Formula  Symmetry  Case  Functional  Remark  Result
alpha-aluminum(III) oxide  -  Y substitutional on Al paired with an Y substitutional on Al, defect charge +1, electron spin 1/2, point symmetry ~C1  r²SCAN on HSE06 geometries  -  net spin on all the Al atoms -0.01 electrons; net spin on all the O atoms 1.01 electrons; net spin on all the Y atoms 0.01 electrons
wurtzite aluminium nitride  -  Y substitutional on Al, q = +1, S = 1/2, approximate Cs symmetry  PBEsol on HSE06 geometries  -  net spin on all the Al atoms 0.02 electrons; net spin on all the N atoms 0.93 electrons; net spin on all the Y atoms 0.05 electrons
hexagonal lanthanum sesquioxide  -  Al substitutional on La paired with an Y substitutional on La, q = -1, S = 1/2, approximate Cs symmetry  r²SCAN on HSE06 geometries  -  net spin on all the Al atoms 0.00 electrons; net spin on all the La atoms 0.45 electrons; net spin on all the O atoms 0.44 electrons; net spin on all the Y atoms 0.10 electrons
ZrSiO4  I41/amd  Al on Si's site, charge +1, spin 1, about C2 symmetry  r²SCAN on HSE06 geometries  a lower, rearranged state exists  net spin on all the Al atoms -0.01 electrons; net spin on all the O atoms 2.08 electrons; net spin on all the Si atoms -0.01 electrons; net spin on all the Zr atoms -0.05 electrons
ordered Hf0.5Zr0.5O2  Pc  Al substitutional on Hf paired with a Si substitutional on Hf, polar orthorhombic polymorph, (001) planes occupied alternately by hafnium and zirconium, defect with net charge 0, electron spin 1/2 and symmetry close to C1  DD-PBE0 on HSE06 geometries  a lower, rearranged state exists  net spin on all the Al atoms -0.01 electrons; net spin on all the Hf atoms 0.00 electrons; net spin on all the O atoms 1.02 electrons; net spin on all the Si atoms 0.00 electrons; net spin on all the Zr atoms -0.01 electrons